Calculated properties

intermetallic Ba$_{5}$Hg (space group #12); DFT-r2SCAN; N(E$_{F}$) with SOC: 0.96 per eV per atom